Calculated properties

## α-cristobalite SiO2(101) with 4.9 single silanols per nm², band of the Si-O stretch of OH bonded to Mo and Si (mixed with the bend of OH bonded to Si; motion of the slab's own bonds; 2 modes per cell) at the reacting site after the step Mo(CO)6 → Mo(CO)5* + CO, 1.6 nm² cell
r²SCAN+rVV10 results
remark: the product may have lower forms
average bond length for the stretching mode: 1.651 Å
Cartesian interatomic force constant along the bond: 22.3 eV/Å²
proportion of the band due to the named motion: 45 %